Calculated properties

When diffusion of the interstitial O along the Σ3 (112)[1-10] symmetric tilt grain boundary in CsCl-type RhAl is calculated with PBEsol (remark: not checked against measurements), the migration barrier in the easiest direction minus the bulk's, plus the segregation energy is -0.57 eV. We ran RPBE on diffusion of the Si vacancy along the coincidence interface of tetragonal WSi2(110) with Ti-terminated TiN(111) (matched at 4:9 surface cells, rotated by 0.2°, TiN strained by 1.2% and 0.4%) (remark: the same calculation in r2SCAN missed its lab check; an idealized interface) and found that its migration barrier in the easiest direction minus the bulk's, plus the segregation energy is 0.46 eV.